First-principles data

## bare AlSb(110) surface, reaction GaCl(g) → GaCl* (adsorption of a growth species), 1.61 nm² slab cell
r2SCAN+rVV10 results
remark: not checked against measurements
Ead (< 0 for a bound adsorbate): -1.71 eV

## one O2 molecule on free-standing graphene with a six-atom hole (one ring) whose 6 rim atoms each carry one H
HSE06-D3(BJ) on r2SCAN+rVV10 geometries results
remark: r2SCAN+rVV10 missed its lab check on the few such cases measured; the gas may also react with the sheet
physical adsorption energy (negative = energetically favorable): -0.092 eV